DFT results

Task: estimate the r2SCAN result for monoclinic Fe4TiZr2As4 [#6].
Answer: Zr 4d orbital occupancy per atom 3.3, EF-referenced center of mass of the occupied Zr 4d partial DOS -2.81 eV, Ti 3d orbital occupancy per atom 3.0, EF-referenced center of mass of the occupied Ti 3d partial DOS -2.29 eV, Fe 3d orbital occupancy per atom 6.7 and EF-referenced center of mass of the occupied Fe 3d partial DOS -2.82 eV

Task: estimate the r2SCAN result for tetragonal FeLaSiN [#129].
Answer: La 5d orbital occupancy per atom 1.7, EF-referenced center of mass of the occupied La 5d partial DOS -3.25 eV, La 4f orbital occupancy per atom 0.2, EF-referenced center of mass of the occupied La 4f partial DOS -2.48 eV, Fe 3d orbital occupancy per atom 6.8 and EF-referenced center of mass of the occupied Fe 3d partial DOS -2.52 eV

Q: What does r2SCAN give for tetragonal PtRh3Sr2As4 [#115]?
A: The Rh 4d orbital occupancy per atom is 8.4, the EF-referenced center of mass of the occupied Rh 4d partial DOS is -2.69 eV, the Pt 5d orbital occupancy per atom is 9.0, the EF-referenced center of mass of the occupied Pt 5d partial DOS is -3.70 eV, the As 4s orbital occupancy per atom is 1.7 and the EF-referenced center of mass of the occupied As 4s partial DOS is -11.80 eV.

Q: What does r²SCAN+rVV10 give for monoclinic Al(HPO4)(H2PO4)·H2O [#14]?
A: The O 2p orbital occupancy per atom is 5.1 and the occupied O 2p band centre relative to the VBM is -3.10 eV.

Q: What does r2SCAN give for hexagonal Bi2GaZr3Hf3 [#189]?
A: The Hf 5d orbital occupancy per atom is 3.1, the EF-referenced center of mass of the occupied Hf 5d partial DOS is -1.74 eV, the Zr 4d orbital occupancy per atom is 3.1, the EF-referenced center of mass of the occupied Zr 4d partial DOS is -1.71 eV, the Ga 4s orbital occupancy per atom is 1.1 and the EF-referenced center of mass of the occupied Ga 4s partial DOS is -6.97 eV.

Task: estimate the r2SCAN result for U6Co [I4/mcm].
Answer: U 6d orbital occupancy per atom 2.6, EF-referenced center of mass of the occupied U 6d partial DOS -2.29 eV, U 5f orbital occupancy per atom 3.0, EF-referenced center of mass of the occupied U 5f partial DOS -1.03 eV, Co 3d orbital occupancy per atom 7.7 and EF-referenced center of mass of the occupied Co 3d partial DOS -2.28 eV

Q: What does r2SCAN give for tetragonal Sn2Pt2Rh4B [#139]?
A: The Sn 5p orbital occupancy per atom is 2.4, the EF-referenced center of mass of the occupied Sn 5p partial DOS is -4.63 eV, the B 2p orbital occupancy per atom is 2.3 and the EF-referenced center of mass of the occupied B 2p partial DOS is -5.61 eV.

Task: estimate the r2SCAN result for hexagonal Sn2Ga3PdCa3 [#189].
Answer: Sn 5s orbital occupancy per atom 1.5, EF-referenced center of mass of the occupied Sn 5s partial DOS -7.23 eV, Sn 5p orbital occupancy per atom 3.4 and EF-referenced center of mass of the occupied Sn 5p partial DOS -2.01 eV

Q: What does r²SCAN+rVV10 give for C14H10BrF3O4 [P-1]?
A: The Br 4p orbital occupancy per atom is 5.1, the occupied Br 4p band centre relative to the VBM is -1.18 eV, the F 2p orbital occupancy per atom is 5.2 and the occupied F 2p band centre relative to the VBM is -6.13 eV.

Q: What does r2SCAN give for Cs(BF4)2 [C2/m]?
A: The Cs 5p orbital occupancy per atom is 6.0, the occupied Cs 5p band centre relative to the VBM is -3.17 eV, the B 2p orbital occupancy per atom is 0.8, the occupied B 2p band centre relative to the VBM is -4.07 eV, the F 2p orbital occupancy per atom is 5.5 and the occupied F 2p band centre relative to the VBM is -2.00 eV.

Q: What does r2SCAN give for Ag2CuPSe4 [I-4]?
A: The Ag 4d orbital occupancy per atom is 9.9, the occupied Ag 4d band centre relative to the VBM is -3.56 eV, the Cu 3d orbital occupancy per atom is 9.8, the occupied Cu 3d band centre relative to the VBM is -1.83 eV, the P 3p orbital occupancy per atom is 2.9 and the Se 4p orbital occupancy per atom is 4.6.

Task: estimate the r2SCAN result for monoclinic Mn2NiSr8N8 [#12].
Answer: Ni 3d orbital occupancy per atom 8.5, EF-referenced center of mass of the occupied Ni 3d partial DOS -2.95 eV, Mn 3d orbital occupancy per atom 5.4, EF-referenced center of mass of the occupied Mn 3d partial DOS -2.93 eV, N 2p orbital occupancy per atom 4.5 and EF-referenced center of mass of the occupied N 2p partial DOS -3.19 eV

Task: estimate the r2SCAN result for trigonal Ti3CAsN [#164].
Answer: As 4p orbital occupancy per atom 3.7, EF-referenced center of mass of the occupied As 4p partial DOS -3.72 eV, N 2p orbital occupancy per atom 4.2 and EF-referenced center of mass of the occupied N 2p partial DOS -5.58 eV

Task: estimate the r²SCAN+U result for trigonal PuFePbO6 [#163].
Answer: Pu 6d orbital occupancy per atom 1.6, occupied Pu 6d band centre relative to the VBM -4.19 eV, Pu 5f orbital occupancy per atom 4.7, occupied Pu 5f band centre relative to the VBM -2.51 eV, O 2p orbital occupancy per atom 4.7 and occupied O 2p band centre relative to the VBM -2.90 eV

Q: What does r2SCAN give for monoclinic Fe7Ge3 [#12]?
A: The Fe 3d orbital occupancy per atom is 6.8, the EF-referenced center of mass of the occupied Fe 3d partial DOS is -3.00 eV, the Ge 4s orbital occupancy per atom is 1.5, the EF-referenced center of mass of the occupied Ge 4s partial DOS is -9.87 eV, the Ge 4p orbital occupancy per atom is 3.3 and the EF-referenced center of mass of the occupied Ge 4p partial DOS is -4.62 eV.

Task: estimate the r2SCAN result for Ti6FeAl2 [P-62m].
Answer: Ti 3d orbital occupancy per atom 2.9, EF-referenced center of mass of the occupied Ti 3d partial DOS -1.30 eV, Fe 3d orbital occupancy per atom 7.0, EF-referenced center of mass of the occupied Fe 3d partial DOS -1.93 eV, Al 3p orbital occupancy per atom 2.6 and EF-referenced center of mass of the occupied Al 3p partial DOS -2.26 eV